Formula	Symmetry	Case	Functional	Density of states N(E) averaged over approximately E_F ± 0.4 eV [states/eV per atom]
C40 TaSi2	-	Au_Ta, 5.56% Au doping	r2SCAN+SOC	0.286
Hf3S4Te2	C2/m	Nb_Hf (5-fold site), 1 out of 9	r2SCAN+rVV10	0.259
Zr4RhGa	I422	neutral O_i, supercell size: 24 atoms	DFT (PBEsol)	1.012
α-Bi	-	Sr_Bi, 1 out of 32	DFT (r2SCAN)	0.256
TaW3S2Se6	P-6m2	-	GFN1-xTB (tight binding)	0.261
MgHf3Pt2	Pmc21	-	DFT (PBEsol)	0.673
Sc3NbO	R-3m	Bi_Nb, 1 out of 7	hybrid DFT (HSE06)	0.599
ScZr12Al3	P4/mmm	neutral Al_Zr (site 2 of 5), supercell size: 32 atoms	r2SCAN+rVV10+SOC	0.946